Simulation summary

Formula & Space group & Functional & CIELAB lightness L* & a* & Colour coordinate b* & CIELAB chroma C* \\
\hline
Cu$_8$Ni$_4$Sc & I4/mmm, #139 & r2SCAN meta-GGA & 82 & -2 & 1 & 2 \\
Pt$_6$ZrY$_5$ & Immm, #71 & r2SCAN meta-GGA & 75 & -2 & 15 & 15 \\
BiTb$_2$O$_2$ & I4/mmm, #139 & r2SCAN meta-GGA & 68 & 28 & 38 & 47 \\
FeMnVTi & P4mm, #99 & r2SCAN meta-GGA & 76 & 0.00 & 0.00 & 0.00 \\
Cu$_{15}$Pd$_2$Sr$_2$ & R-3m, #166 & r2SCAN meta-GGA & 81 & 2 & 4 & 4 \\
AgPdMg & Cm, #8 & r2SCAN meta-GGA & 83 & 1 & 7 & 8 \\
SrPd4CuIn2 & R-3m & r2SCAN meta-GGA & 80 & 2 & 9 & 9 \\
ordered Ni$_3$Sn$_{0.5}$Ge$_{0.5}$ & P-6m2, #187 & r2SCAN meta-GGA & 81 & -3 & 9 & 10 \\
Ru$_2$Ta$_4$N & Fd-3m, #227 & r2SCAN meta-GGA & 78 & 2 & 5 & 5 \\
GaZn$_4$Ag & C2/m, #12 & r2SCAN meta-GGA & 91 & 0.00 & 0.00 & 1 \\
Ga$_2$Ta$_4$N & Pbam, #55 & r2SCAN meta-GGA & 76 & 1 & 0.00 & 1 \\
PtPd$_2$CaB & P4/mmm, #123 & r2SCAN meta-GGA & 80 & -1 & 6 & 6 \\